Calculated properties

With N12, we obtain for a neutral Se-on-As antisite in Ba4AsSe2 [P21/m] (28-atom cell) a D(E) averaged from about 0.4 eV below to about 0.4 eV above E_F of 0.597 states/eV per atom.
Calculations on nickel on the platinum site (site 3 of 5) in Bi1 Mg3 Pt12 [P4/mmm] (1/24 substitution) with r2SCAN+rVV10 (remark: doubtful) yield a net μ_spin per cell of 1.76 μB.
Calculations on the (100) surface of LaIr2Ga2 [P4/nmm] (4.3 Å film) with DFT (r2SCAN) yield a work function of 3.69 eV.
With DFT-LDA, we obtain for Zn2AlInN2O2 [Pc] an average volume per atom of 11.9 Å³/atom.
With DFT (r2SCAN), we obtain for antimony on the sulfur site (next to 2 Ba, 3 K and 1 Th) in Ba1 K2 S4 Th1 [P2/m] (1/16 substitution) an a-axis lattice constant of 7.766 Å, a unit-cell edge length b of 4.339 Å, a cell parameter along the c axis of 7.825 Å, an average distance from the dopant site to its 6 nearest neighbors of 3.326 Å and an atomic volume change ΔΩ/Ω_0 of 2.443 %.
With DFT (PBEsol), we obtain for Pt1 Sn1 U1(10-10) [P-62m] (12.6 Å thick) a D(E) averaged from about 0.2 eV below to about 0.2 eV above E_F of 2.321 states/eV per atom and a spin polarisation of the electronic states near the Fermi level of 70.35 %.
Calculations on Mg2 Sc3 Zr1 [P4/mmm] with DFT (r2SCAN) yield an elastic stiffness constant C33 of 71.69 GPa, an elastic stiffness constant C44 of 59.53 GPa, a ν_VRH of 0.243, an aggregate compressional wave velocity V_P of 5.671 km/s, a v_t (polycrystal) of 3.305 km/s and a Debye temperature (elastic) of 380.1 K.
With optB88-vdW, we obtain for Ga1 Rh1 Zn2(0001) [P6₃/mmc] (4.0 Å thick) a work function of 4.39 eV.
Calculations on a (010)-oriented surface of TeO₂ (tellurium(IV) oxide) [Fdd2] (7.9 Å thick) with HSEsol+SOC yield an electron affinity χ of 2.59 eV.
Calculations on the (110) surface of AuAgIn [I4mm] (4.5 Å film) with DFT (PBEsol) (remark: doubtful) yield a D(E) averaged from about 0.2 eV below to about 0.2 eV above E_F of 0.558 states/eV per atom.
With DFT (PBEsol), we obtain for Ga2 In6 S1 Se1 Te6 [P1] a mean interatomic distance between sulfur and its 6 nearest neighbouring atoms of 2.816 Å.
Calculations on Au4 La1 Mg1 Zn2 [R-3m] with DFT (PBEsol) yield an average volume per atom of 19.0 Å³/atom.